Computed values

crystal  symmetry  system  method  surface energy [J/m²]
HfSnS3  Pnma  (100) surface  r2SCAN+rVV10  0.33
Mo₃WAs₈Te₈  P3m1  (0001) surface plane  r2SCAN+rVV10  0.17
AgCs₃  Cmcm  (110) surface plane  r2SCAN meta-GGA  0.06
Mo₂W₆V₃  C2/m  (201) surface plane  r2SCAN meta-GGA  3.62